Computed values

(010)-oriented CaZn₃O₄ surface in Amm2, slab thickness = 11.8 Å by r2SCAN meta-GGA (remark: doubtful: the cells may differ in a second way, such as a distortion that only some of them made, so their differences needn't come from the stated change) → mean distance to the nearest neighbour 1.963 Å, distance between the film's outermost nuclei 10.57 Å, shortest distance between two atoms 1.893 Å
Bi₂SSeTe in R3m, atomically thin sheet, thickness of 2 layers by PBE+D3(BJ) → mean distance to the nearest neighbour 2.895 Å, height between the outermost atoms 16.73 Å, mean spacing of the layers 9.568 Å